Calculated properties

| Compound | Symmetry | Case | Functional | Remark | Initial-state Hf 4f binding-energy shift from the perfect crystal (one atom 3.1 Å from the defect's centre) [eV] | Initial-state Hf 4f binding-energy shift from the perfect crystal (one atom 3.3 Å from the defect's centre) [eV] | Initial-state Hf 4f binding-energy shift from the perfect crystal (one atom 3.8 Å from the defect's centre, the lower in value of 2 sorts there) [eV] | Initial-state Hf 4f binding-energy shift from the perfect crystal (one atom 3.8 Å from the defect's centre, the higher in value of 2 sorts there) [eV] |
|---|---|---|---|---|---|---|---|---|
| monoclinic HfO2 | P21/c | Al on Hf's site next to interstitial H, charge 0 | r2SCAN meta-GGA | such values missed their lab check, which had only other elements | -0.05 | 0.24 | -0.17 | 0.01 |